PBEsol gives TlRhS<sub>2</sub> in R3m a shear modulus (Hill average) of 24.86 GPa, a Young's modulus (Hill average) of 66.71 GPa, an elastic constant C11 of 125.3 GPa, an elastic constant C12 of 57.90 GPa, an elastic constant C13 of 49.00 GPa and an elastic constant C33 of 85.65 GPa.
MACE-MPA-0 (machine-learned potential) predicts that Sc5Ni in P63/mmc has a shear modulus (Hill average) of 13.57 GPa, a Young's modulus (Hill average) of 37.16 GPa, an elastic constant C11 of 73.13 GPa, an elastic constant C12 of 32.98 GPa, an elastic constant C13 of 29.45 GPa and an elastic constant C33 of 97.70 GPa.
PBEsol predicts that InAlPSb in P-4m2 has a shear modulus (Hill average) of 29.37 GPa, a Young's modulus (Hill average) of 75.69 GPa, an elastic constant C11 of 107.2 GPa, an elastic constant C12 of 26.95 GPa and an elastic constant C13 of 45.75 GPa.
SevenNet-0 (machine-learned potential) predicts that B<sub>8</sub>N<sub>2</sub>AsP<sub>3</sub>Sb<sub>2</sub> in C2 has a shear modulus (Hill average) of 68.75 GPa, a Young's modulus (Hill average) of 171.3 GPa, a Poisson's ratio (Hill average) of 0.246, a longitudinal speed of sound in a polycrystal of 6.705 km/s, a transverse speed of sound in a polycrystal of 3.894 km/s and an elastic Debye temperature of 561.3 K.
SevenNet-0 (machine-learned potential) gives HfTiIr6 in Fm-3m a shear modulus (Hill average) of 61.55 GPa, a Young's modulus (Hill average) of 172.1 GPa, an elastic constant C11 of 350.5 GPa, an elastic constant C12 of 245.3 GPa, an elastic constant C44 of 68.33 GPa and a Poisson's ratio (Hill average) of 0.398.
MACE-MPA-0 (machine-learned potential) predicts that Ti<sub>4</sub>ReCo in Cmmm has a shear modulus (Hill average) of 59.51 GPa, a Young's modulus (Hill average) of 158.3 GPa, a Poisson's ratio (Hill average) of 0.330, a longitudinal speed of sound in a polycrystal of 5.415 km/s, a transverse speed of sound in a polycrystal of 2.726 km/s and an elastic Debye temperature of 368.3 K.
MACE-MPA-0+D3(BJ) (machine-learned potential) predicts that RbLiTeBr<sub>4</sub>Cl<sub>2</sub> in C2 (in the unit cell of CsLiTeBr<sub>4</sub>Cl<sub>2</sub>) has a shear modulus (Hill average) of 3.89 GPa, a Young's modulus (Hill average) of 10.09 GPa, a Poisson's ratio (Hill average) of 0.296, a longitudinal speed of sound in a polycrystal of 2.071 km/s, a transverse speed of sound in a polycrystal of 1.115 km/s and an elastic Debye temperature of 112.2 K.
PBEsol predicts that Ta<sub>5</sub>Nb<sub>3</sub> in Im-3m has a shear modulus (Hill average) of 57.59 GPa, a Young's modulus (Hill average) of 157.5 GPa, an elastic constant C11 of 278.1 GPa, an elastic constant C12 of 159.0 GPa, an elastic constant C44 of 56.31 GPa and a Poisson's ratio (Hill average) of 0.368.
MACE-MPA-0 (machine-learned potential) predicts that Ta2CrFe in Pm-3m has a shear modulus (Hill average) of 107.7 GPa, a Young's modulus (Hill average) of 282.1 GPa, a highest zone-centre vibration of the computed cell of 301.0 cm⁻¹, an energy relative to the Fm-3m order of -9.409 meV/atom, a Poisson's ratio (Hill average) of 0.310 and a longitudinal speed of sound in a polycrystal of 5.404 km/s.
MACE-MPA-0 (machine-learned potential) gives In<sub>3</sub>ScO<sub>6</sub> in R-3 (in the unit cell of Y<sub>3</sub>ScO<sub>6</sub>) a shear modulus (Hill average) of 46.58 GPa, a Young's modulus (Hill average) of 119.7 GPa, an elastic constant C11 of 162.0 GPa, an elastic constant C12 of 66.87 GPa, an elastic constant C13 of 63.11 GPa and an elastic constant C33 of 130.3 GPa.
PBEsol gives NaH in Fm-3m a shear modulus (Hill average) of 20.44 GPa, a Young's modulus (Hill average) of 47.81 GPa, an elastic constant C11 of 47.80 GPa, an elastic constant C12 of 12.30 GPa and an elastic constant C44 of 22.45 GPa.
SevenNet-0+D3(BJ) (machine-learned potential) gives C6H18B3Cl6N3Ge3 in R3c (on the lattice of C6H18B3Cl6N3Si3) a shear modulus (Hill average) of 7.05 GPa, a Young's modulus (Hill average) of 18.33 GPa, an elastic constant C11 of 27.67 GPa, an elastic constant C12 of 13.86 GPa, an elastic constant C13 of 8.15 GPa and an elastic constant C33 of 23.62 GPa.
PBEsol gives GdTlSe<sub>2</sub> in R-3m a shear modulus (Hill average) of 24.55 GPa, a Young's modulus (Hill average) of 62.00 GPa, an elastic constant C11 of 74.88 GPa, an elastic constant C12 of 21.56 GPa, an elastic constant C13 of 31.26 GPa and an elastic constant C33 of 74.88 GPa.
PET-OMat-S (machine-learned potential) gives K2Pt4SeS5 in Cm a shear modulus (Hill average) of 14.74 GPa, a Young's modulus (Hill average) of 38.26 GPa, a Poisson's ratio (Hill average) of 0.298, a longitudinal speed of sound in a polycrystal of 2.868 km/s, a transverse speed of sound in a polycrystal of 1.539 km/s and an elastic Debye temperature of 176.4 K.
PET-MAD-S 1.6 (machine-learned potential) predicts that Ti<sub>2</sub>GaAl<sub>3</sub> in R-3m has a shear modulus (Hill average) of 91.02 GPa, a Young's modulus (Hill average) of 212.9 GPa, an elastic constant C11 of 231.9 GPa, an elastic constant C12 of 44.77 GPa, an elastic constant C13 of 46.11 GPa and an elastic constant C33 of 228.4 GPa.
PBEsol gives Mg<sub>2</sub>Ti<sub>3</sub>O<sub>8</sub> in C2/m a shear modulus (Hill average) of 48.76 GPa, a Young's modulus (Hill average) of 132.1 GPa, a Poisson's ratio (Hill average) of 0.355, a longitudinal speed of sound in a polycrystal of 7.561 km/s and a transverse speed of sound in a polycrystal of 3.584 km/s.
PET-MAD-S 1.6 (machine-learned potential) predicts that Li2Ge2Se3 in C2/m has a shear modulus (Hill average) of 17.68 GPa, a Young's modulus (Hill average) of 42.86 GPa, a Poisson's ratio (Hill average) of 0.212, a longitudinal speed of sound in a polycrystal of 3.476 km/s, a transverse speed of sound in a polycrystal of 2.102 km/s and an elastic Debye temperature of 241.6 K.
PET-MAD-S 1.6 (machine-learned potential) predicts that In<sub>3</sub>S<sub>4</sub> in Cmmm has a shear modulus (Hill average) of 33.71 GPa, a Young's modulus (Hill average) of 84.69 GPa, a Poisson's ratio (Hill average) of 0.256, a longitudinal speed of sound in a polycrystal of 4.561 km/s, a transverse speed of sound in a polycrystal of 2.611 km/s and an elastic Debye temperature of 305.1 K.
MACE-MPA-0 (machine-learned potential) gives Ag7Ni3 in C2/m a shear modulus (Hill average) of 35.73 GPa, a Young's modulus (Hill average) of 95.73 GPa, a Poisson's ratio (Hill average) of 0.340, a longitudinal speed of sound in a polycrystal of 3.893 km/s, a transverse speed of sound in a polycrystal of 1.918 km/s and an elastic Debye temperature of 254.8 K.
MACE-MPA-0 (machine-learned potential) predicts that Mo<sub>4</sub>RhPt<sub>2</sub>Ni in Amm2 has a shear modulus (Hill average) of 92.77 GPa, a Young's modulus (Hill average) of 248.0 GPa, a Poisson's ratio (Hill average) of 0.337, a longitudinal speed of sound in a polycrystal of 5.337 km/s, a transverse speed of sound in a polycrystal of 2.649 km/s and an elastic Debye temperature of 361.4 K.
PET-OMat-S (machine-learned potential) predicts that Zr<sub>2</sub>IrNi<sub>3</sub>Si<sub>4</sub> in P-4m2 has a shear modulus (Hill average) of 72.71 GPa, a Young's modulus (Hill average) of 191.7 GPa, an elastic constant C11 of 251.9 GPa, an elastic constant C12 of 117.2 GPa, an elastic constant C13 of 150.8 GPa and an elastic constant C33 of 241.6 GPa.
MACE-MPA-0 (machine-learned potential) gives Y<sub>4</sub>AgAuZn<sub>2</sub> in Pmm2 a shear modulus (Hill average) of 32.14 GPa, a Young's modulus (Hill average) of 82.61 GPa, a Poisson's ratio (Hill average) of 0.285, a longitudinal speed of sound in a polycrystal of 3.909 km/s, a transverse speed of sound in a polycrystal of 2.142 km/s and an elastic Debye temperature of 248.4 K.
r2SCAN gives MgLiP in P4/nmm a shear modulus (Hill average) of 50.02 GPa, a Young's modulus (Hill average) of 118.0 GPa, an elastic constant C11 of 156.0 GPa, an elastic constant C12 of 5.09 GPa and an elastic constant C13 of 27.34 GPa.
MACE-MPA-0 (machine-learned potential) gives FeCo<sub>3</sub>Pd<sub>3</sub> in R3m a shear modulus (Hill average) of 75.57 GPa, a Young's modulus (Hill average) of 197.4 GPa, an elastic constant C11 of 284.6 GPa, an elastic constant C12 of 119.3 GPa, an elastic constant C13 of 98.01 GPa and an elastic constant C33 of 328.7 GPa.